First-principles data

1. LaLu5Al2O12 (Cm): DFT (r2SCAN) mean Lu-site bond distance (CN = 7) 2.329 Å